Calculated properties

At the HSE06 hybrid DFT level, SnBeCuLiS₄ [No. 82] shows a net magnetic moment of 0.00 μB per atom. According to r2SCAN meta-GGA, TlAg₃Al₄O₁₂ (thallium silver aluminum oxide) [No. 204] has a net magnetic moment of 0.00 μB per atom. According to r2SCAN meta-GGA, Sn₃Mg₇BiLiO₁₆ [No. 3] has a net magnetic moment of 0.00 μB per atom. According to r2SCAN meta-GGA, Pd₃CsGeSi [No. 187] has a net magnetic moment of 0.00 μB per atom.